Simulation summary

| crystal | space group | case | method | bulk modulus B [GPa] | measured |
|---|---|---|---|---|---|
| P2Se3 | P-3m1 | using the As2Se3 cell parameters | PBEsol+D3(BJ) | 27 | - |
| MgAl2P2 | P63/mmc | - | PBEsol | 75 | - |
| LuPd3Au | P1 | 44% unlike-species pairs, P1 ordering | PET-OMAD-S (machine-learned potential) | 144 | - |
| Co2InBi2 | P21/m | - | PET-OMat-S (machine-learned potential) | 69 | - |
| Cu5Co6Ga | Cmmm | - | MACE-MPA-0 (machine-learned potential) | 159 | - |
| Rh4NiSi2 | R-3m | - | MACE-MPA-0 (machine-learned potential) | 221 | - |
| LiBa2AgP2 | P-6m2 | - | SevenNet-0 (machine-learned potential) | 48 | - |
| ZrAgSn | P-62m | using the ZrAgAl cell parameters | PET-MAD-S 1.6 (machine-learned potential) | 184 | - |
| SnIrSSe3 | Pm | - | r²SCAN+rVV10 | 57 | - |
| GaHfZr2N4 | P2/m | on the lattice of ScHfZr2N4 | r2SCAN | 214 | - |
| CdHgSe2 | P4/mmm | - | MACE-MPA-0 (machine-learned potential) | 53 | - |
| MgCd3Se2Te2 | P3m1 | - | PET-MAD-S 1.6+D3(BJ) (machine-learned potential) | 43 | - |
| YSc2Si4 | Immm | - | PBEsol | 106 | - |
| Ba2Fe2OSe2Cl2 | I4/mmm | - | PBEsol | 61 | - |
| ordered Hf0.25Zr0.75O2 | P1 | - | MACE-MPA-0 (machine-learned potential) | 200 | - |
| D022-type Ni3Al | - | - | HSE06 | 193 | Ni3Al (L1_2, Pm-3m): bulk modulus = 173.9 GPa |
| TiAgPtAl | I-4m2 | - | PBEsol | 170 | - |
| WCr2PtC | P4/mmm | - | PBEsol | 276 | - |
| Cs2NaZnF6 | Fm-3m | - | PET-MAD-S 1.6 (machine-learned potential) | 39 | - |
| Rh4Zn3Bi | I4/mmm | - | PBEsol | 186 | - |
| Sc2Cu2Al | Immm | - | PBEsol | 98 | - |
| Ta2CoCu | I4/mmm | - | PET-OMat-S (machine-learned potential) | 189 | - |
| Hf4GaGeB2 | P-6m2 | - | PET-MAD-S 1.6 (machine-learned potential) | 118 | - |
| MgNi2Al | Fm-3m | - | PBEsol | 134 | - |